Crystal & Case & Functional & Remark & Energy relative to the polar form [meV per 5-atom cell] \\
\hline
monolayer α-In$_{2}$Se$_{3}$-type Al$_{2}$Se$_{2}$Te whose planes run Se, Al, Te, Al, Se from the bottom & in a form that is polar, but stacked as AbBaC, on its own relaxed lattice & r²SCAN & not checked against measurements & -15.19 \\